Computed values

| crystal | space group | case | method | remark | result |
|---|---|---|---|---|---|
| wurtzite AlN | P6_3mc | yttrium atom occupying an aluminum lattice site, Q = +1, S = 1/2, point group ~Cs | DD-PBE0 on HSE06 geometries | - | summed spin population Σρ(Al) -0.01 electrons; summed spin population Σρ(N) 0.95 electrons; summed spin population Σρ(Y) 0.05 electrons |
| Si2N2O | Cmc21 | Al on Si's site next to F on O's site, charge -1, spin 1/2, about C1 symmetry | r²SCAN on HSE06 geometries | this charge is never the stable one | summed spin population Σρ(Al) 0.12 electrons; summed spin population Σρ(F) 0.15 electrons; summed spin population Σρ(N) 0.22 electrons; summed spin population Σρ(O) 0.03 electrons; summed spin population Σρ(Si) 0.47 electrons |
| α-Al2O3 | R-3c | F on O's site next to Zr on Al's site, charge +1, spin 1/2, about C1 symmetry | r²SCAN on HSE06 geometries | - | summed spin population Σρ(Al) 0.06 electrons; summed spin population Σρ(F) 0.08 electrons; summed spin population Σρ(O) 0.19 electrons; summed spin population Σρ(Zr) 0.67 electrons |
| bixbyite In2O3 | Ia-3 | defect pair of a molybdenum atom occupying an indium lattice site and an aluminum atom occupying an indium lattice site, q = +2, S = 1/2, 6-fold and 6-fold coordinated In sites with mean O–In distances of 2.18 and 2.19 Å, approximate C1 symmetry | DD-PBE0 on HSE06 geometries | - | summed spin population Σρ(Al) 0.00 electrons; summed spin population Σρ(In) 0.03 electrons; summed spin population Σρ(Mo) 0.82 electrons; summed spin population Σρ(O) 0.15 electrons |
| h-BN | P6_3/mmc | defect pair of an oxygen atom occupying a nitrogen lattice site and an aluminum atom occupying a boron lattice site, lattice parameters fixed at measured values, defect charge 0, total spin 1/2, approximate point group Cs | PBEsol on HSE06 geometries | - | summed spin population Σρ(Al) 0.25 electrons; summed spin population Σρ(B) 0.44 electrons; summed spin population Σρ(N) 0.26 electrons; summed spin population Σρ(O) 0.05 electrons |
| monoclinic HfO2 | P21/c | Al on Hf's site next to interstitial Cu, charge -1, spin 1/2, about C1 symmetry | hybrid DFT (HSE06) | this charge is never the stable one | summed spin population Σρ(Al) 0.00 electrons; summed spin population Σρ(Cu) 0.26 electrons; summed spin population Σρ(Hf) 0.38 electrons; summed spin population Σρ(O) 0.36 electrons |
| rock-salt MgO | - | defect pair of a scandium atom occupying a magnesium lattice site and an aluminum atom occupying a magnesium lattice site, charge state +1, total spin 1/2, approximate point group C2v | DD-PBE0 on HSE06 geometries | - | summed spin population Σρ(Al) 0.01 electrons; summed spin population Σρ(Mg) 0.08 electrons; summed spin population Σρ(O) 0.19 electrons; summed spin population Σρ(Sc) 0.72 electrons |
| rutile TiO2 | - | defect pair of a gallium atom occupying a titanium lattice site and an aluminum atom occupying a titanium lattice site, spin-1/2 center with charge -1 and roughly C1 symmetry | r²SCAN on HSE06 geometries | this charge is never the stable one | summed spin population Σρ(Al) -0.01 electrons; summed spin population Σρ(Ga) -0.01 electrons; summed spin population Σρ(O) 1.06 electrons; summed spin population Σρ(Ti) -0.05 electrons |
| HfZrO4 | Pc | defect pair of a fluorine atom occupying an oxygen lattice site and an aluminum atom occupying a hafnium lattice site, polar orthorhombic, layer-by-layer Hf/Zr ordering on (001), defect charge +1, total spin 1/2, O site (nearest neighbors: 2 Hf + 1 Zr, avg. 2.11 Å), defect point group ≈ C1 | PBEsol on HSE06 geometries | a lower, rearranged state exists | summed spin population Σρ(Al) -0.01 electrons; summed spin population Σρ(F) 0.01 electrons; summed spin population Σρ(Hf) -0.01 electrons; summed spin population Σρ(O) 1.03 electrons; summed spin population Σρ(Zr) -0.02 electrons |
| hexagonal La2O3 | P-3m1 | Al on La's site next to Zr on La's site, charge 0, spin 1/2, about Cs symmetry | DD-PBE0 on HSE06 geometries | this charge is never the stable one | summed spin population Σρ(Al) 0.01 electrons; summed spin population Σρ(La) 0.17 electrons; summed spin population Σρ(O) 0.36 electrons; summed spin population Σρ(Zr) 0.46 electrons |
| cubic diamond (C) | - | defect pair of substitutional oxygen and substitutional aluminum, spin-1/2 center with charge -2 and roughly C1 symmetry | r²SCAN on HSE06 geometries | - | summed spin population Σρ(Al) 0.01 electrons; summed spin population Σρ(C) 0.89 electrons; summed spin population Σρ(O) 0.11 electrons |